{"compound": "YGa₄Al", "space_group": "Pmma, no. 51", "system": "Ni atom occupying an Al lattice site, 1 in 4", "method": "DFT-LDA", "near-Fermi-level density of states (DOS, window half-width ≈ 0.4 eV) [states/eV per atom]": 0.399}
{"compound": "MnSn₂", "space_group": "I4/mcm, no. 140", "system": "Ca atom occupying a Mn lattice site, 12.5% Ca", "method": "r2SCAN meta-GGA", "near-Fermi-level density of states (DOS, window half-width ≈ 0.4 eV) [states/eV per atom]": 0.548, "near-E_F spin polarization [%]": -22.71, "M_tot per cell [μ_B]": 19.19, "largest local magnetic moment (spin contribution) [μ_B]": 3.533}
{"compound": "Zr₂AgS₄", "space_group": "I4₁/amd, no. 141", "system": "Sc atom occupying a Zr lattice site, 1 in 8", "method": "AM05", "near-Fermi-level density of states (DOS, window half-width ≈ 0.4 eV) [states/eV per atom]": 0.346}
{"compound": "δ-Pd2Al3", "space_group": "P-3m1", "method": "optB88-vdW", "near-Fermi-level density of states (DOS, window half-width ≈ 0.4 eV) [states/eV per atom]": 0.245}
{"compound": "LaRhSi₂", "space_group": "C2/c, no. 15", "system": "K atom occupying a La lattice site, 1 in 8", "method": "r2SCAN+SOC", "near-Fermi-level density of states (DOS, window half-width ≈ 0.4 eV) [states/eV per atom]": 0.495}
{"compound": "MgTaRh2", "space_group": "P4/mmm", "system": "Nb substituting for Ta, 1 in 8", "method": "HSE06 hybrid DFT", "near-Fermi-level density of states (DOS, window half-width ≈ 0.4 eV) [states/eV per atom]": 0.357}
{"compound": "Ir₂CuZn₅", "space_group": "I4/mmm, no. 139", "system": "neutral vacant Zn site (next to 4 Ir and 8 Zn), 32-atom cell", "method": "vdW-DF-C09", "near-Fermi-level density of states (DOS, window half-width ≈ 0.4 eV) [states/eV per atom]": 0.333}
{"compound": "Nb₃V₈Al", "space_group": "P3m1, no. 156", "method": "r2SCAN+SOC", "near-Fermi-level density of states (DOS, window half-width ≈ 0.4 eV) [states/eV per atom]": 1.098}
{"compound": "YRhAuAg", "space_group": "Pmmm, no. 47", "system": "Hg atom occupying an Au lattice site, 1 in 8", "method": "r2SCAN+SOC", "remark": "doubtful", "near-Fermi-level density of states (DOS, window half-width ≈ 0.4 eV) [states/eV per atom]": 0.284}
{"compound": "ScNiAl4", "space_group": "P21/m", "method": "BEEF-vdW", "near-Fermi-level density of states (DOS, window half-width ≈ 0.4 eV) [states/eV per atom]": 0.332}
{"compound": "TaSnS₄", "space_group": "P2₁/m, no. 11", "system": "Sb atom occupying a Ta lattice site, 1 in 4", "method": "r2SCAN meta-GGA", "near-Fermi-level density of states (DOS, window half-width ≈ 0.4 eV) [states/eV per atom]": 0.242}
{"compound": "NbTaGe2Sb2", "space_group": "P4mm", "method": "LAK", "near-Fermi-level density of states (DOS, window half-width ≈ 0.4 eV) [states/eV per atom]": 0.230}
{"compound": "La2Cu2O5", "space_group": "Pbam", "system": "Fe substituting for Cu, 1 in 8", "method": "r2SCAN meta-GGA", "near-Fermi-level density of states (DOS, window half-width ≈ 0.4 eV) [states/eV per atom]": 0.151, "largest local magnetic moment (spin contribution) [μ_B]": 3.673}
{"compound": "Sr2Pd4Sn3As", "space_group": "P-4m2", "system": "neutral Sr interstitial, 30-atom cell", "method": "HSE03", "near-Fermi-level density of states (DOS, window half-width ≈ 0.4 eV) [states/eV per atom]": 0.419}
{"compound": "Pt₁₁In₅", "space_group": "P2/m, no. 10", "system": "neutral vacant Pt site (site 1 of 7), 32-atom cell", "method": "HSE12s", "near-Fermi-level density of states (DOS, window half-width ≈ 0.4 eV) [states/eV per atom]": 0.316}
{"compound": "Ba₂FeNbO₆", "space_group": "P4/mmm, no. 123", "method": "HSE06 hybrid DFT", "remark": "not the ground state", "near-Fermi-level density of states (DOS, window half-width ≈ 0.4 eV) [states/eV per atom]": 0.019, "largest local magnetic moment (spin contribution) [μ_B]": 4.160}
{"compound": "Au₃AgSn₃", "space_group": "R3̄, no. 148", "method": "r2SCAN+SOC", "near-Fermi-level density of states (DOS, window half-width ≈ 0.4 eV) [states/eV per atom]": 0.342}
{"compound": "La₃Ag₂Al₇", "space_group": "R3̄m, no. 166", "method": "r2SCAN-L", "near-Fermi-level density of states (DOS, window half-width ≈ 0.4 eV) [states/eV per atom]": 0.412}
{"compound": "La₂NiN₂", "space_group": "I4/mmm, no. 139", "method": "r2SCAN meta-GGA", "remark": "doubtful: the average over energy may be far from the value at the Fermi level itself, and can even change the other way", "near-Fermi-level density of states (DOS, window half-width ≈ 0.4 eV) [states/eV per atom]": 0.384}
{"compound": "Zr₅MnSb₃", "space_group": "P6₃/mcm, no. 193", "system": "W atom occupying a Zr lattice site (8-fold site), 1 in 20", "method": "HSE06 hybrid DFT", "near-Fermi-level density of states (DOS, window half-width ≈ 0.4 eV) [states/eV per atom]": 0.476, "near-E_F spin polarization [%]": -3.53, "M_tot per cell [μ_B]": 14.08, "largest local magnetic moment (spin contribution) [μ_B]": 4.226}
{"compound": "Hf2NiSi2", "space_group": "P4/mbm", "system": "neutral Si vacancy, 30-atom cell", "method": "DFT (PBEsol)", "near-Fermi-level density of states (DOS, window half-width ≈ 0.4 eV) [states/eV per atom]": 0.435}
{"compound": "Hf₂V₃Pt", "space_group": "R3̄m, no. 166", "system": "Zn atom occupying a Pt lattice site, 1 in 4", "method": "r2SCAN+rVV10", "near-Fermi-level density of states (DOS, window half-width ≈ 0.4 eV) [states/eV per atom]": 0.857}
{"compound": "Fe2Co3Pt5", "space_group": "P4/mmm", "method": "DFT (PBEsol)", "near-Fermi-level density of states (DOS, window half-width ≈ 0.4 eV) [states/eV per atom]": 1.058, "near-E_F spin polarization [%]": -49.64, "largest local magnetic moment (spin contribution) [μ_B]": 2.898}
{"compound": "MnFe₃Al₄", "space_group": "P4/mmm, no. 123", "system": "Cr atom occupying a Fe lattice site (site 2 of 2), 1 in 12", "method": "BEEF-vdW", "near-Fermi-level density of states (DOS, window half-width ≈ 0.4 eV) [states/eV per atom]": 0.866, "near-E_F spin polarization [%]": -55.02, "M_tot per cell [μ_B]": 19.41, "largest local magnetic moment (spin contribution) [μ_B]": 2.543}